DFT results

Na2LiBiF6 [Pmn21] / r²SCAN+rVV10 / computed band gap 5.69 eV
Mn2OCl2 [Fdd2] / r²SCAN+U / computed band gap 3.11 eV
orthorhombic Rb2ZnS2 [No. 72] / DFT-HSE06 / computed band gap 3.62 eV
Er2Rh3Zn [P-3m1] / DFT-PBEsol (remark: 4f levels left out) / computed band gap 0.00 eV
Na3(HSO4)(SO4)·2H2O [P1] / DFT-r2SCAN / computed band gap 5.60 eV
monoclinic YS2 [No. 14] / DFT-HSE06 / computed band gap 1.10 eV
orthorhombic Tl2CdSe2 [No. 72] / DFT-HSE06 / computed band gap 1.40 eV
Ba5Ru2O9Br2 [P63/mmc] / r²SCAN+rVV10 / computed band gap 1.52 eV
vacancy-ordered double perovskite Cs2WCl6 [No. 225] / r²SCAN+U+rVV10 / computed band gap 1.72 eV
trigonal Rb3TlAsTe4 [No. 143] / DFT-HSE06 / computed band gap 1.46 eV
orthorhombic CsI2Br [No. 62] / DFT-HSE06 / computed band gap 2.82 eV
LiB4Se3 [R-3] / DFT-HSE06 / computed band gap 1.41 eV
tetragonal CsCoO2 [No. 122] / DFT-HSE06 / computed band gap 2.97 eV
orthorhombic PbI2 [No. 64] / DFT-PBE / computed band gap 2.41 eV [experiment: PbI2 (hexagonal, P-3m1): band gap 2.3 eV (300 K, direct)]
antifluorite K2S / DD-r²SCANH / computed band gap 4.76 eV
elpasolite Cs2AgBiCl6 / DFT-HSE06 / computed band gap 2.92 eV [experiment: band gap 2.77 eV (elpasolite (double perovskite), powder, indirect)]